Cu3Au-type Pt3In, (001)-plane biaxial strain: -1.5%
functional: PBEsol
resistivity from phonons at 300 K (in the basal plane): 18.96 μΩ cm
resistivity from phonons at 300 K (along c): 21.06 μΩ cm
electron-phonon coupling constant λ: 0.389
electrons' mean free path at 300 K: 5.804 nm